1. WO₂(OH)-NHWO₂OH + HF₂⁻ reaction in water (W–N cleavage, cluster model of an oxidized W nitride surface), pathway other than the lowest located, new ligand first coordinates at the metal center, 3 additional waters treated explicitly, 1 molar etchant: LC-ωPBE-D3(BJ)/SMD//B3LYP-D4 (remark: this method missed its lab check; the metal has fewer neighbors than in many solids, so may react far more easily than its film; the metal may hold too few waters; ωB97M-V's barriers on metals are below measured ones; forms with a further bridge, which can be much lower, were left out) Δ‡G at 25 °C (greatest increase from the reactants or any preceding local minimum) 38.8 kJ mol⁻¹
2. the aqueous cleavage of the Ge-O bond of Ge(OH)F2-OSiH3 (a cluster model of SiGe's oxide) by H3PO4, 3 further explicit waters, etchant at 1 mol/L, an alternative to the lowest path found, associative path: PBE0-D3(BJ)/SMD//B3LYP-D4 (remark: this method missed its lab check) Δ‡G at 25 °C (greatest increase from the reactants or any preceding local minimum) 39.6 kJ mol⁻¹
3. H₃PO₄-facilitated splitting of the Si–N linkage of Si(NHSiH₃)₃-NH₂ (a molecular model of silicon nitride) by water in aqueous media, 3 extra explicit H2O, [etchant] = 1 M, associative alternative to the lowest pathway found: ωB97M-V/C-PCM//B3LYP-D4 (remark: this method missed its lab check; ωB97M-V's Si-N barriers are far below those from measured etch rates) Δ‡G at 25 °C (greatest increase from the reactants or any preceding local minimum) 51.4 kJ mol⁻¹
4. aqueous Ti-O scission with F⁻ as the etching species (Ti(OH)F₂-OTi(OH)₃ cluster for TiO₂), extra explicit waters: 3, etchant: 1 M, path: new group binds to the metal first: r2SCAN-D4/SMD//B3LYP-D4 (remark: this method missed its lab check; the metal has fewer neighbors than in many solids, so may react far more easily than its film; the metal may hold too few waters; ωB97M-V's barriers on metals are below measured ones; forms with a further bridge, which can be much lower, were left out) Δ‡G at 25 °C (greatest increase from the reactants or any preceding local minimum) 32.1 kJ mol⁻¹, log10 of the pseudo-first-order Eyring rate constant per bond in s⁻¹ at 25 °C and 1 mol/L etchant 7.2
5. the aqueous oxidation of the Si-H bond of Si(OSiH3)3-H (a cluster model of silicon's native oxide) by Cl2, 3 further explicit waters, etchant at 1 mol/L, one-step oxidation: ωB97M-V/C-PCM//B3LYP-D4 (remark: this method missed its lab check) Δ‡G at 25 °C (greatest increase from the reactants or any preceding local minimum) 54.3 kJ mol⁻¹, log10 of the pseudo-first-order Eyring rate constant per bond in s⁻¹ at 25 °C and 1 mol/L etchant 3.3
6. aqueous-phase attack of the OH⁻ ion that cleaves the Si–N bond of Si(NH₂)₃-NH₂ (a cluster representing silicon nitride), 2 extra explicit H2O, [etchant] = 1 M, associative pathway: r2SCAN-D4/SMD//B3LYP-D4 (remark: this method missed its lab check; ωB97M-V's Si-N barriers are far below those from measured etch rates) Δ‡G at 25 °C (greatest increase from the reactants or any preceding local minimum) 68.4 kJ mol⁻¹, log10 of the pseudo-first-order Eyring rate constant per bond in s⁻¹ at 25 °C and 1 mol/L etchant 0.8
7. aqueous cleavage of the Si-H bond of Si-H at a corner of a ten-atom cage cut from silicon and capped with H, as on a (111) face (a cluster model of silicon) by HF2⁻ with NH4⁺, 3 extra explicit H2O, [preassociated etchant] = 1 M, direct route, no adduct: LC-ωPBE-D3(BJ)/SMD//B3LYP-D4 (remark: this method missed its lab check) Δ‡G at 25 °C (greatest increase from the reactants or any preceding local minimum) 136.1 kJ mol⁻¹, log10 k (Eyring, per bond, k in s⁻¹, 25 °C, 1 M preassociated etchant) -11.0
8. aqueous Ge–Ge hydrolysis of the germanium model cluster Ge(GeH₃)(OH)₂–GeH₃, 1 extra explicit H2O, pure water, direct path, no adduct: ωB97M-V/SMD//B3LYP-D4 (remark: this method missed its lab check; ωB97M-V's barriers for Ge and SiGe are far above those from measured etch rates) Δ‡G at 25 °C (greatest increase from the reactants or any preceding local minimum) 153.3 kJ mol⁻¹, log10(k_Eyring/s⁻¹) per bond at 25 °C in pure water -14.1
9. cleavage of the Si–O bond in the Zr silicate model cluster SiF₃-OZr(OH)₃ by aqueous HF₂⁻, 3 extra explicit H2O, [etchant] = 1 M, associative pathway: ωB97M-V/SMD//B3LYP-D4 (remark: this method missed its lab check; the metal has fewer neighbors than in many solids, so may react far more easily than its film; the metal may hold too few waters; forms with a further bridge, which can be much lower, were left out) Δ‡G at 25 °C (greatest increase from the reactants or any preceding local minimum) 55.6 kJ mol⁻¹, log10 of the pseudo-first-order Eyring rate constant per bond in s⁻¹ at 25 °C and 1 mol/L etchant 3.0
10. aqueous cleavage of the Si-P bond of SiF3-PH2 (a cluster model of phosphorus-doped silicon) by HF, 3 extra explicit H2O, [etchant] = 1 M, associative pathway: PBE0-D3(BJ)/SMD//B3LYP-D4 (remark: this method missed its lab check) Δ‡G at 25 °C (greatest increase from the reactants or any preceding local minimum) 38.0 kJ mol⁻¹, log10 of the pseudo-first-order Eyring rate constant per bond in s⁻¹ at 25 °C and 1 mol/L etchant 6.1
11. aqueous Ge(OH)₃-OGe(OH)₃ + HF₂⁻ reaction (Ge–O cleavage, GeO₂ cluster model), 6 extra explicit H2O, [etchant] = 1 M, associative pathway: PBE0-D3(BJ)/SMD//B3LYP-D4 (remark: this method missed its lab check) Δ‡G at 25 °C (greatest increase from the reactants or any preceding local minimum) 15.9 kJ mol⁻¹, log10 of the pseudo-first-order Eyring rate constant per bond in s⁻¹ at 25 °C and 1 mol/L etchant 10.0
12. the aqueous cleavage of the Ga-O bond of Ga(OH)2(H2O)-OZn(OH)(H2O)2 (a cluster model of an oxide of In, Ga, Zn or Sn, such as IGZO or ITO) by oxalic acid, 3 further explicit waters, etchant at 1 mol/L, a path on which the metal first binds the new group: r2SCAN-D4/SMD//B3LYP-D4 (remark: this method missed its lab check; the metal has fewer neighbors than in many solids, so may react far more easily than its film; the metal may hold too few waters; ωB97M-V's barriers on metals are below measured ones; forms with a further bridge, which can be much lower, were left out) Δ‡G at 25 °C (greatest increase from the reactants or any preceding local minimum) 53.5 kJ mol⁻¹, log10 of the pseudo-first-order Eyring rate constant per bond in s⁻¹ at 25 °C and 1 mol/L etchant 3.4